TASK run on O vacancy with added F near the interface of SiO2 on Si0.75Ge0.25(001) strained to Si, at a depth of 1.8 Å in amorphous SiO2 from interface 1 (remark: one site in one model; the same calculation in HSE06 missed its lab check) finished: (0/-1) charge transition level above the VBM of Si0.75Ge0.25 = 0.63 eV
TASK run on Si vacancy near the interface of HfO2/SiO2 on Si0.75Ge0.25(001) strained to Si, 1.7 Å into the Si0.75Ge0.25 from interface 1, the upper (001) face of Si0.75Ge0.25 against SiO2, at a site bonded to 1 Ge + 3 Si (remark: one site in one model; one charge is only metastable; a nearby site is lower; a lower state of another sort isn't counted; includes a wider rearrangement of the stack; not converged with the cell's size; an unsure charge correction; the same calculation in HSE06 missed its lab check) finished: (0/-4) charge transition level above the VBM of Si0.75Ge0.25 = -0.11 eV, (-2/-4) charge transition level above the VBM of Si0.75Ge0.25 = -0.72 eV
HISS run on interstitial hydrogen near the interface of a pseudomorphic Si0.75Ge0.25 layer on Si(001), 1.3 Å from interface 1 into the Si, q = +1: bonded to 2 Si, q = -1: bonded to 1 Si (remark: one site in one model; a metastable level in HSE06; the same calculation in HSE06 missed its lab check) finished: (+1/0) charge transition level above the VBM of Si0.75Ge0.25 = 0.90 eV, (0/-1) charge transition level above the VBM of Si0.75Ge0.25 = 0.64 eV